Calculated properties

- am-InGaZnO4, O atom (bonded to 2 In and 1 Ga; 2.61 Å from the defect) at interstitial H (charge -1; as H on metal; nearest metals Zn at 1.6 Å, In at 2.1 Å, Zn at 2.8 Å, In at 3.0 Å and Ga at 3.3 Å): HSE06 on r²SCAN geometries (remark: such values missed their lab check; a learned potential made the glass; usually not the lowest form at this charge) ¹⁷O quadrupolar coupling constant C_Q 4.98 MHz
- amorphous In-Zn mixed oxide with a molar In-to-Zn ratio of 1:5, O atom (bonded to 4 Zn; 3.19 Å from the defect) at interstitial H (charge -1; as H on metal; nearest metals Zn at 1.7 Å, Zn at 1.9 Å, Zn at 2.3 Å, Zn at 2.6 Å and Zn at 3.1 Å): r²SCAN (remark: such values missed their lab check; a learned potential made the glass; usually not the lowest form at this charge) ¹⁷O quadrupolar coupling constant C_Q -2.01 MHz, asymmetry ηQ of the quadrupole coupling tensor 0.55
- non-crystalline In–Ga–Zn oxide with [In]:[Ga]:[Zn] = 2:3:1, O atom (bonded to 1 In and 3 Ga; 3.26 Å from the defect) at interstitial H (charge -1; as a hydroxyl; nearest metals Ga at 2.5 Å, Ga at 2.6 Å, Ga at 2.6 Å, In at 2.9 Å and In at 2.9 Å): HSE06 on r²SCAN geometries (remark: such values missed their lab check; a learned potential made the glass; it may ionize in a larger cell; metals trap two of the electrons, and in HSE06 such forms are almost never as stable as charge +1) ¹⁷O quadrupolar coupling constant C_Q 2.74 MHz
- amorphous In-Zn oxide (In:Zn = 1:1), O atom (bonded to 3 In and 1 Zn; 2.61 Å from the defect) at an O vacancy holding one H (charge +1; as H on metal; the missing O was bonded to 4 In; nearest metals In at 2.1 Å, In at 2.2 Å, In at 2.8 Å, Zn at 3.2 Å and In at 3.2 Å): LAK on r²SCAN geometries (remark: such values missed their lab check; a learned potential made the glass; includes a lasting rearrangement of the glass) ¹⁷O quadrupolar coupling constant C_Q 3.10 MHz
- amorphous In-Ga mixed oxide with a molar In-to-Ga ratio of 3:1, O atom (bonded to 3 In and 1 Ga; to 2 In and 1 Ga without the defect; 3.61 Å from the defect) at interstitial H (charge -1; as H on metal; nearest metals In at 1.7 Å, Ga at 2.3 Å, In at 3.0 Å, Ga at 3.2 Å and Ga at 3.2 Å): HSE06 on r²SCAN geometries (remark: such values missed their lab check; a learned potential made the glass; the structure isn't a minimum in HSE06; usually not the lowest form at this charge; includes a lasting rearrangement of the glass) ¹⁷O quadrupolar coupling constant C_Q -3.17 MHz
- am-Ga2O3, O atom (bonded to 3 Ga; 3.24 Å from the defect) at interstitial H (charge +1; as a hydroxyl; nearest metals Ga at 2.4 Å, Ga at 2.4 Å, Ga at 2.7 Å, Ga at 2.7 Å and Ga at 2.7 Å): r²SCAN (remark: such values missed their lab check; a learned potential made the glass) ¹⁷O quadrupolar coupling constant C_Q 4.65 MHz, asymmetry ηQ of the quadrupole coupling tensor 0.17
- amorphous In-Ga-Zn oxide (In:Ga:Zn = 4:2:3), O atom (bonded to 1 In and 2 Zn; 3.79 Å from the defect) at an O vacancy (charge +2; the missing O was bonded to 1 In, 1 Ga and 1 Zn; nearest metals Zn at 2.1 Å, Ga at 2.4 Å, In at 2.5 Å, In at 3.0 Å and Zn at 3.0 Å): LAK on r²SCAN geometries (remark: such values missed their lab check; a learned potential made the glass) ¹⁷O quadrupolar coupling constant C_Q -3.46 MHz
- non-crystalline In–Ga–Zn oxide with [In]:[Ga]:[Zn] = 2:1:2, O atom (bonded to 1 In and 3 Zn; 3.33 Å from the defect) at an O vacancy holding two H (charge +2; as one H on metal and a hydroxyl; the missing O was bonded to 2 In and 2 Zn; nearest metals In at 2.2 Å, In at 2.6 Å, Zn at 2.7 Å, Zn at 3.0 Å and In at 3.8 Å): HSE06 on r²SCAN geometries (remark: such values missed their lab check; a learned potential made the glass; the structure isn't a minimum in HSE06) ¹⁷O quadrupolar coupling constant C_Q -3.26 MHz
- non-crystalline In–Ga–Zn oxide with [In]:[Ga]:[Zn] = 1:1:4, O atom (neighbours Ga at 1.89 Å (which has 4 O), Zn at 1.91 Å (4 O), In at 2.13 Å (5 O); 2.3 Å from the defect) at an O vacancy (charge +2; the missing O was bonded to 1 In, 1 Ga and 1 Zn; nearest metals In at 2.3 Å, Zn at 2.5 Å, Ga at 2.7 Å, In at 3.4 Å and In at 3.5 Å): LAK on r²SCAN geometries (remark: such values missed their lab check; a learned potential made the glass) ¹⁷O quadrupolar coupling constant C_Q 4.80 MHz, asymmetry ηQ of the quadrupole coupling tensor 0.69
- amorphous In-Ga-Zn oxide (In:Ga:Zn = 3:1:2), O atom (bonded to 2 In and 1 Ga at 1.84 to 2.14 Å), defect-free, quenched sample 2: HSE06 on r²SCAN geometries (remark: such values missed their lab check; a learned potential made the glass) ¹⁷O quadrupolar coupling constant C_Q 5.30 MHz
- amorphous In-Ga-Zn oxide (In:Ga:Zn = 2:1:1), O atom (bonded to 2 In and 1 Ga; 2.61 Å from the defect) at an O vacancy (charge +2; the missing O was bonded to 2 In and 2 Zn; nearest metals Zn at 1.8 Å, Zn at 2.1 Å, In at 2.3 Å, In at 2.7 Å and Ga at 3.3 Å): HSE06 on r²SCAN geometries (remark: such values missed their lab check; a learned potential made the glass; includes a lasting rearrangement of the glass) ¹⁷O quadrupolar coupling constant C_Q 6.02 MHz
- amorphous In-Ga mixed oxide with a molar In-to-Ga ratio of 1:2, O atom (bonded to 2 In and 2 Ga at 2.02 to 2.33 Å), quenched, defect-free, sample ID 1: LAK on r²SCAN geometries (remark: such values missed their lab check; a learned potential made the glass; the sign means little, as η is near 1) ¹⁷O quadrupolar coupling constant C_Q 2.46 MHz